Computed values

DFT-PBEsol gives Co at the coincidence interface of Cu(111) with Ru(0001) (one solute atom per 0.72 nm², matched at 13:12 surface cells, rotated by 16.1°, Ru strained by -2.7% and -2.7%) (remark: the same calculation in r2SCAN missed its lab check; an idealized interface, with no sites tried inside the Ru; the conductor would break within itself first) a Rice-Wang change in work of separation per solute atom, solute on the Ru fracture surface (negative if embrittling) of 0.89 eV.
HSE06 on r2SCAN geometries predicts that an O atom (bonded to 3 In and 1 Zn at 2.03 to 2.26 Å) in InGaZnO<sub>4</sub> (amorphous, low density, 5.24 g/cm³) (quenched structure 5, no defects) (remark: such values missed their lab check; a learned potential made the glass) has an electric quadrupole coupling constant C_Q of the O-17 nucleus of -2.72 MHz.
HSE06-D3(BJ)//r2SCAN+rVV10 gives the reaction O-H* + MoO2Cl2 → O-MoO2Cl* + HCl at a full inhibitor layer of HCOOH (bound by HCOOH + OH* → CHO2* + H2O; 4.5 per nm²) on amorphous Al<sub>2</sub>O<sub>3</sub> surface with an OH density of 7.2 nm⁻² (1.11 nm² supercell) (remark: not checked against measurements; one patch of a glass that a learned potential made; the slab has a lower form) a reaction energy from the separated reactants to the adsorbed products of 0.33 eV and a ΔE<sub>rxn</sub> (separated reactants → separated products) of 0.16 eV.
HSE06-D3(BJ)//r2SCAN+rVV10 predicts that the reaction C6H15OSi* + H* → C6H16OSi at a full inhibitor layer of (tert-butyl)(dimethylamino)dimethylsilane (bound by SiMe2(tBu)(NMe2) + H* → SiC6H15* + C2H7N; 0.7 per nm²) on methylated amorphous SiO2 (a model of SiOCH), with 2.8 Si-CH3 and 1.4 OH per nm² (1.45 nm² cell) (remark: r2SCAN+rVV10 missed its lab check on layers' densities and losses; from a constrained structure, not a true saddle; one patch of a glass that a learned potential made; the products lie above the transition state; the saddle may be that of another motion; the slab may have a lower form) has an energy barrier to reaction of 5.90 eV.
rev-vdW-DF2 predicts that decomposition of adsorbed CHCHCHCCH to adsorbed CHCHCCH and adsorbed CH on Al-terminated θ-CuAl<sub>2</sub>(001) (remark: this method missed its lab check) has an activation energy from the adsorbed reactant of 1.25 eV.
TASK on r2SCAN+rVV10 geometries gives a shorted metal-ferroelectric-metal structure of Pca2_1 Hf<sub>0.5</sub>Zr<sub>0.5</sub>O<sub>2</sub>(111) with Ru(0001) as top and bottom electrodes (6 cation planes thick, ordered alloy, hcp Ru strained to fit the film, abrupt single-domain model, polarization counted from cubic fluorite, with Si in place of all the outermost cations at its top interface, polarized away from the top interface) (remark: not checked against measurements; the film became distorted at an interface) a through-thickness electric field in the film (positive along P, negative against it) of 1.8 MV/cm.
ωB97M-V//ωB97X-D3(BJ) gives gaseous SiF2(NMe2) (name: (dimethylamido)difluorosilicon) a change in cation energy upon geometry optimization from the neutral structure of -1.21 eV and a ΔE<sub>relax</sub> (anion, neutral geometry → anion geometry) of -0.85 eV.
ωB97M(2)//PBE0-D3(BJ) gives the gas-phase reaction NbFCl4 → NbCl4 + F (remark: not checked against measurements) a bond dissociation enthalpy, ΔH_298 of 440.7 kJ/mol.